Task: estimate the r2SCAN result for the (010) surface of W2CoNi (C2/m) (6.9 Å film).
Answer: density of electronic states g(E) within roughly 0.2 eV on either side of the Fermi level 0.894 states/eV per atom, spin polarization ratio near the Fermi energy -7.61 % and maximum site-projected spin moment 1.589 μ_B

Q: What does HISS+SOC give for the delta-platinum dibismuthide(010) surface (10.2 Å film)?
A: The density of electronic states g(E) within roughly 0.2 eV on either side of the Fermi level is 0.388 states/eV per atom.

Q: What does r²SCAN+SOC give for the trigonal InAuSb(11-20) surface (P3m1, trigonal) (10.1 Å film)?
A: The density of electronic states g(E) within roughly 0.2 eV on either side of the Fermi level is 0.498 states/eV per atom.

Task: estimate the r2SCAN result for the (10-11) surface of Nb6Mn7 (R-3m) (8.2 Å film) (remark: doubtful).
Answer: density of electronic states g(E) within roughly 0.2 eV on either side of the Fermi level 0.930 states/eV per atom, spin polarization ratio near the Fermi energy 2.97 % and maximum site-projected spin moment 3.986 μ_B

Task: estimate the HSEsol result for the (11-20) surface of LaIrZn (P-6m2) (6.5 Å film).
Answer: density of electronic states g(E) within roughly 0.2 eV on either side of the Fermi level 0.357 states/eV per atom

Task: estimate the WC result for triclinic AlCu5Pt4 (P-1, triclinic).
Answer: density of electronic states g(E) within roughly 0.2 eV on either side of the Fermi level 0.344 states/eV per atom

Q: What does PBEsol+SOC give for a (010) slab of SnRuLa3 (about 7 Å thick (on the ordered crystal's own axes), with Lu for the outermost La)?
A: The density of electronic states g(E) within roughly 0.2 eV on either side of the Fermi level is 1.092 states/eV per atom.

Task: estimate the HSE06 result for the tetragonal Al3Cu2Ru(101) surface (P4/mmm, tetragonal) (14.2 Å film).
Answer: density of electronic states g(E) within roughly 0.2 eV on either side of the Fermi level 0.215 states/eV per atom